First-principles data

- B2 C1 La1 (R-3m, #166), point defect Sc<sub>La</sub> (3-fold site), 1 in 6: r2SCAN meta-GGA unit-cell parameter a 6.666 Å, length of lattice vector c 11.68 Å, ⟨d⟩ from the doped site to its 3 NNs 2.343 Å, ΔV<sub>atom</sub>/V<sub>atom</sub> -3.704 %
- kesterite-type CZTS, point defect Ni<sub>Zn</sub>, 1 in 4: r2SCAN meta-GGA unit-cell parameter a 5.407 Å, length of lattice vector c 10.74 Å, ⟨d⟩ from the doped site to its 4 NNs 2.253 Å, ΔV<sub>atom</sub>/V<sub>atom</sub> -0.999 %
- Al8 Co1 Ru7 (Cmmm, #65): DFT (PBEsol) unit-cell parameter a 5.914 Å, lattice parameter b 8.384 Å, length of lattice vector c 8.376 Å
- In1 N1 Ti3 (R-3m, #166): DFT (PBEsol) unit-cell parameter a 5.887 Å, length of lattice vector c 7.141 Å
- Ta2CrS5Se (Cm): r2SCAN+D3(BJ) unit-cell parameter a 5.726 Å, lattice parameter b 9.881 Å, length of lattice vector c 6.444 Å, mass per unit volume 6.212 g/cc, mean nearest-neighbour (NN) spacing 2.421 Å, β (conventional cell) 106.7 degrees
- Al6 Co1 Cu2 Ni3 (Amm2, #38): r2SCAN meta-GGA unit-cell parameter a 2.865 Å, lattice parameter b 5.818 Å, length of lattice vector c 17.29 Å
- Al8 Hf1 Sc3 (P3m1, #156): r2SCAN meta-GGA unit-cell parameter a 5.294 Å, length of lattice vector c 8.754 Å
- Al1 Cr6 Ge1 (Pm-3, #200): r2SCAN meta-GGA unit-cell parameter a 4.544 Å, mass per unit volume 7.284 g/cc, mean nearest-neighbour (NN) spacing 2.330 Å, average distance from Al to its 12 nearest neighbors 2.537 Å